We ran GGA-PBE on the (110) surface of zinc-blende CdTe (F-43m) (9.3 Å film) and found that its mean distance to the nearest neighbour is 2.804 Å, its distance between the film's outermost nuclei is 7.466 Å and its shortest distance between two atoms is 2.798 Å.
We ran GGA-PBE on the (112̄0) Mg₅S₃Se₂ surface (R3m) (t_film = 4.1 Å) and found that its mean distance to the nearest neighbour is 2.408 Å, its distance between the film's outermost nuclei is 2.271 Å and its shortest distance between two atoms is 2.350 Å.
When the (110) TiHfCN surface (P4/mmm) (t_film = 8.9 Å) is calculated with GGA-PBEsol, the surface energy is 1.52 J/m2.
When a (11-20) film of CdSiP2 (about 8 Å thick (on the ordered crystal's own axes), with Sb for the outermost P) is calculated with GGA-PBE, the electron affinity is 4.36 eV.
We ran GGA-PBEsol on Ru_Co in CoNiSi₄ (R3̄m) (substitution level 1/4) and found that its lattice constant a is 3.803 Å, its lattice constant c is 18.65 Å, its mean distance from the doped site to its 8 nearest neighbours is 2.384 Å and its change in volume per atom is 2.546 %.
We ran r²SCAN on the (0001) LiZn₃ surface (P6₃/mmc) (t_film = 8.7 Å) and found that its work function is 4.20 eV.
We ran GGA-PBE on Li₂TaSbO₆ (R3̄) and found that its elastic Debye temperature is 601.6 K.
When Cs₂TiBrICl₄ (I4mm) is calculated with DFT-LDA, the volume is 29.2 Å³/atom.
When the (100) HfGeO₄ surface (Cmmm) (t_film = 6.5 Å) is calculated with GGA-PBEsol, the electron affinity is 6.53 eV.
We ran GGA-PBEsol on V_Ge⁰ (next to 3 Ge and 1 Sn) in SnGe₃ (R3m) (28-atom supercell) and found that its density of states within about 0.4 eV of the Fermi level is 0.250 states/eV per atom.
When Ca_Y⁰ in Na₃CaYSe₄ (P4̄3m) (supercell size: 36 atoms, reference: pure elements) is calculated with r²SCAN, the defect formation energy is 1.89 eV.
When CdInAlO₄ (R3m) is calculated with GGA-PBEsol, the hole mass (harmonic mean over directions) is 2.793 m_e.